ordered Hf₀.₇₅Zr₀.₂₅O₂ (P-4m2, #115), +1% biaxial strain in the (100) plane / DFT (LDA) / calculated bandgap energy: 4.2 eV
Hf₂ZrNbO₈ (Pmm2, #25), +2% biaxial strain in the (001) plane, other dimensions held / DFT-PBEsol (remark: doubtful) / strain energy Es: 15.86 meV atom⁻¹
ordered W₀.₅Mo₀.₅Te₂ (P-6m2, #187) / DFT (LDA) / calculated bandgap energy: 0.6 eV
alpha-Ti (P63/mmc), +1.5% uniaxial strain along [11-20] / DFT-PBEsol / c: 4.559 Å / density: 4.756 g/cc / mean nearest-neighbour (NN) spacing: 2.826 Å / minimum distance from Ti to its nearest neighbors: 2.826 Å / d_max from Ti to its first coordination shell: 2.940 Å / strain averaged over the two transverse directions: -0.501 %; vs measured: unstrained Ti (P63/mmc): density = 4.5 g/cm³ (wire); unstrained Ti (hcp, P63/mmc): a = 2.95, c = 4.69 Å (293 K, derived from rounded cell volume and c/a)
Mn2IrCo (C2/m) / DFT-PBEsol (remark: not the ground state) / a-axis length: 8.337 Å / cell length b: 2.560 Å / c: 4.324 Å / density: 13.21 g/cc / mean nearest-neighbour (NN) spacing: 2.443 Å / β (conventional cell): 100.3 deg
hexagonal zinc monoselenide, -2% biaxial strain in the (0001) plane / DFT-PBE / lowest Γ-point phonon frequency excluding acoustic modes (imaginary reported as negative): 54.18 cm-1
Pb2NbTiO6 (P4mm) / MACE-MPA-0 (machine-learned potential) / VRH shear modulus G: 26.94 GPa / E_Hill: 70.11 GPa / c11: 178.3 GPa / c12: 70.48 GPa / c13: 46.25 GPa / c33: 38.32 GPa
BaSr2Zr3O9 (P4/mmm) / rigid-ion Morse (force field) / VRH shear modulus G: 101.4 GPa / E_Hill: 256.4 GPa / c11: 391.5 GPa / c12: 76.47 GPa / c13: 75.50 GPa / c33: 392.0 GPa
CuInSn (P3m1) / SevenNet-l3i5 (machine-learned potential) / B0: 54 GPa
Sc3InN4 (Pm-3m) / mBJ / effective mass of electrons: 0.46 m₀
RuCuAl4 (P4/nmm), -2% biaxial strain in the (001) plane / DFT-PBE (remark: without LO-TO splitting) / highest optical phonon frequency at Γ: 327 cm-1
ordered Cd₀.₇₅Zn₀.₂₅S (P-43m, #215), at 6 GPa / DFT (LDA) / calculated bandgap energy: 1.4 eV
ordered Sn₁.₅Ge₁.₅N₄ (R3, #146), -1.6% biaxial strain in the (0001) plane / GLLB-SC / calculated bandgap energy: 2.0 eV
LiOH (P4/nmm), +1% biaxial strain in the (001) plane / r²SCAN+D4 / hole effective mass (harmonic mean over directions): 1.890 m₀ / strain energy Es: 0.290 meV atom⁻¹ / mean in-plane stress σ∥ (positive = tensile): 0.781 GPa
KNiTiF₇ (Cmcm, #63) / PBE+U / ΔHf: -3.2 eV per atom
Cu3SbSe4 (R3m), at 4.5 GPa / DFT-PBE / volumetric change: -6.572 %